Computed values

According to r²SCAN+rVV10, C2/m Pt3Si(10-1) on Pbca ZnAs(010) has a smallest cross-interface atomic separation of 2.32 Å and an interface dipole potential step ΔV of 0.33 eV.
At the DFT-r2SCAN level, crystalline W3ZrN4 on amorphous HfO2 (remark: a learned potential made the glass; this method failed its lab check) shows an effective metal work function of 4.486 eV.
According to r²SCAN with HSE06 band edges, Mo on H-terminated diamond(110) (remark: this method failed its lab check) has an electron barrier height of 4.90 eV and a hole barrier height of 0.39 eV.
According to DFT-r2SCAN, a substitutional C impurity (As or P site) at the In0.5Ga0.5As/InP(001) interface (1.43×10¹⁴ per cm²) has an energy to transfer the dopant from the InP interior to the interface of -0.22 eV, an energy to transfer the dopant from the In0.5Ga0.5As interior to the interface of 0.08 eV and an E(dopant in In0.5Ga0.5As) − E(dopant in InP) of -0.30 eV.
According to DFT-r2SCAN, 4H-SiC(000-1) with a ZrOs2 overlayer has an interface energy of 1.05 J/m².
At the r²SCAN+rVV10 level, P-3m1 Sc2C(10-10) on P3221 SiO2(10-10) shows a smallest cross-interface atomic separation of 1.80 Å.
At the DFT-r2SCAN level, the C-on-As substitutional defect at the interface of In0.5Al0.5As on (001)-oriented In0.5Ga0.5As (1.44×10¹⁴ per cm²) shows an energy to transfer the dopant from the In0.5Ga0.5As interior to the interface of -0.20 eV, an energy to transfer the dopant from the In0.5Al0.5As interior to the interface of -0.06 eV and an E(dopant in In0.5Al0.5As) − E(dopant in In0.5Ga0.5As) of -0.15 eV.
At the r²SCAN+rVV10 with HSE06 band edges level, Ti(0001) in contact with Li2O(111) shows an electron barrier height of 3.49 eV.
At the dielectric-dependent PBE0 level, a-Al2Si2O7 on top of Ge (remark: a learned potential made the glass; this method failed its lab check) shows a calculated insulator bandgap E_g of 8.554 eV.
At the r²SCAN with hybrid band edges level, amorphous La0.7Sc0.3O1.5 on 4H-SiC (remark: a learned potential made the glass; this method failed a lab check: barrier for electrons) shows a conduction-band offset ΔE_c (La0.7Sc0.3O1.5 relative to 4H-SiC) of 0.211 eV.
According to r²SCAN+rVV10 with HSE06 band edges, Pm-3m MgPd(110) on F-43m ZnS(110) (remark: this method failed a lab check: a barrier's change between two metals on one substrate) has an electron barrier height of 1.20 eV and a hole barrier height of 2.21 eV.
According to r²SCAN+rVV10, a cubic Ag(111)/tetragonal TeO2(101) stack has a smallest cross-interface atomic separation of 2.45 Å and an interface dipole potential step ΔV of 0.29 eV.
According to r²SCAN+rVV10 with HSE06 band edges, Co(0001) in contact with LaGaO3(100) has an electron barrier height of 2.02 eV.
According to r²SCAN+rVV10, Fm-3m ZrN(100) on Pnma YF3(010) has a smallest cross-interface atomic separation of 2.28 Å and an interface dipole potential step ΔV of -0.19 eV.
According to r²SCAN+rVV10, Fm-3m K2O(110) on P63/mmc GaS(0001) has a separation work of 0.32 J/m², a smallest cross-interface atomic separation of 3.18 Å and an interface dipole potential step ΔV of -1.43 eV.
According to DFT-r2SCAN, β-Ga2O3(100) with an ErS overlayer has an interface energy of -3.41 J/m².
At the DFT-r2SCAN level, crystalline TaWC2 on amorphous HfO2 (remark: a learned potential made the glass; this method failed its lab check) shows an effective metal work function of 4.015 eV.
According to r²SCAN+rVV10 with HSE06 band edges, P42/nmc HfO2(001) on F-43m TiNiSn(100) has an E_v(HfO2) - E_v(TiNiSn) of -3.93 eV and an E_c(HfO2) - E_c(TiNiSn) of 1.78 eV.
At the r²SCAN+rVV10 level, a rhombohedral MgPdF6(01-12)/trigonal AlPO4(10-10) stack shows a smallest cross-interface atomic separation of 1.76 Å and an interface dipole potential step ΔV of 0.98 eV.
At the r²SCAN+rVV10 with HSE06 band edges level, cubic BP(110) contacted by cubic ZrIr3(110) (remark: this method failed a lab check: a barrier's change between two metals on one substrate) shows an electron barrier height of 1.33 eV and a hole barrier height of 0.62 eV.
At the r²SCAN+rVV10 level, P63/m Nb3Se4(10-10) on Fm-3m Li2Se(110) (remark: this method failed a lab check: work of separation) shows a separation work of 0.77 J/m².
At the DFT-r2SCAN level, AlAs(001) with a ScCu overlayer shows an interface energy of -0.16 J/m².
At the r²SCAN+rVV10 level, a monoclinic HfSe3(101)/orthorhombic ZnAs(010) stack shows a separation work of 0.61 J/m², a smallest cross-interface atomic separation of 2.43 Å and an interface dipole potential step ΔV of 0.77 eV.
At the HSE06 with spin–orbit coupling level, the Hg0.6875Zn0.3125Se0.75Te0.25–CdSTe (Te fraction 0.375) heterointerface (substrate: GaSb(001)) shows an E_c(CdS0.625Te0.375) - E_c(Hg0.6875Zn0.3125Se0.75Te0.25) of 0.794 eV, an E_v(Hg0.6875Zn0.3125Se0.75Te0.25) - E_v(CdS0.625Te0.375) of 0.274 eV, a calculated band gap of Hg0.6875Zn0.3125Se0.75Te0.25 of 0.230 eV and a calculated band gap of CdS0.625Te0.375 of 1.297 eV.